First-principles data

Within HSE06 on r2SCAN geometries, an O atom (neighbours Ga at 1.86 Å (which has 4 O), Ga at 1.93 Å (3 O), Zn at 1.93 Å (4 O); 2.73 Å from the defect) at an O vacancy (charge +1; the missing O was bonded to 2 Ga and 1 Zn; nearest metals Ga at 1.7 Å, Zn at 2.6 Å, Zn at 3.1 Å, Ga at 3.2 Å and Zn at 3.5 Å) in amorphous oxide with a metal composition of In:Ga:Zn = 1:3:6 (remark: not checked against measurements; a learned potential made the glass; this form is never the stable one in HSE06) is found to have a ¹⁷O isotropic hyperfine coupling constant of -85.0 MHz, a principal value of A(¹⁷O) with the smallest magnitude of -77.0 MHz, an intermediate-magnitude ¹⁷O A-tensor principal component of -77.0 MHz and an oxygen-17 principal hyperfine parameter A of largest magnitude of -101 MHz. An O atom (neighbours Zn at 1.91 Å (which has 4 O), Zn at 2.00 Å (4 O), In at 2.15 Å (5 O), In at 2.27 Å (4 O); 2.49 Å from the defect) at an O vacancy holding one H (charge 0; as H on metal; the missing O was bonded to 1 In and 3 Zn; nearest metals In at 1.9 Å, Zn at 1.9 Å, In at 2.4 Å, In at 2.6 Å and Zn at 3.2 Å) in amorphous In-Zn oxide (In:Zn = 1:2) was studied in DFT (r2SCAN) (remark: not checked against measurements; a learned potential made the glass; it may ionize in a larger cell; this form is never the stable one in HSE06), where its ¹⁷O isotropic hyperfine coupling constant equals -63.3 MHz, its principal value of A(¹⁷O) with the smallest magnitude equals -49.8 MHz, its intermediate-magnitude ¹⁷O A-tensor principal component equals -50.1 MHz and its oxygen-17 principal hyperfine parameter A of largest magnitude equals -90.1 MHz. An O atom (neighbours Ga at 1.83 Å (which has 3 O), Zn at 1.95 Å (4 O), In at 2.16 Å (6 O); 2.6 Å from the defect) at an O vacancy (charge +1; the missing O was bonded to 1 In, 1 Ga and 1 Zn; nearest metals Ga at 1.6 Å, Zn at 1.7 Å, In at 2.3 Å, Zn at 3.4 Å and In at 3.5 Å) in amorphous In-Ga-Zn oxide (In:Ga:Zn = 5:1:3) was studied in HSE06 on r2SCAN geometries (remark: not checked against measurements; a learned potential made the glass; it may ionize in a larger cell; this form is never the stable one in HSE06), where its ¹⁷O isotropic hyperfine coupling constant equals -46.4 MHz, its principal value of A(¹⁷O) with the smallest magnitude equals -35.7 MHz, its intermediate-magnitude ¹⁷O A-tensor principal component equals -36.2 MHz and its oxygen-17 principal hyperfine parameter A of largest magnitude equals -67.2 MHz. Within DFT (r2SCAN), an O atom (neighbours In at 2.12 Å (which has 5 O), In at 2.16 Å (5 O), In at 2.20 Å (4 O), In at 2.30 Å (6 O); 2.41 Å from the defect) at an O vacancy (charge +1; the missing O was bonded to 3 In and 1 Zn; nearest metals In at 1.8 Å, In at 2.2 Å, Zn at 2.2 Å, In at 2.8 Å and In at 3.6 Å) in amorphous In-Zn oxide (In:Zn = 2:1) (remark: not checked against measurements; a learned potential made the glass; it may ionize in a larger cell; this form is never the stable one in HSE06) is found to have a ¹⁷O isotropic hyperfine coupling constant of -65.3 MHz, a principal value of A(¹⁷O) with the smallest magnitude of -57.0 MHz, an intermediate-magnitude ¹⁷O A-tensor principal component of -57.1 MHz and an oxygen-17 principal hyperfine parameter A of largest magnitude of -81.7 MHz.